Computed values

- HfZrTaS6, sheet, +2.4% biaxial strain in its plane: r²SCAN+rVV10 density of states within about 0.2 eV of the Fermi energy 0.405 states/eV per atom
- Ba$_{2}$ZnO$_{3}$ [#71]: GW (G0W0@HSE06) theoretical band-gap energy 2.33 eV
- MoPt$_{2}$Se$_{5}$Te [#8], -0.75% uniaxial deformation along [010]: PBEsol+DMFT largest screened d-shell local moment in the paramagnetic phase 0.097 μB, largest unscreened (instantaneous) d-shell local moment 1.773 μB
- MgZn2HgTe4 [I-4]: PET-MAD-S 1.6+D3(BJ) (machine-learned potential) E$_{form}$ -0.59 eV per atom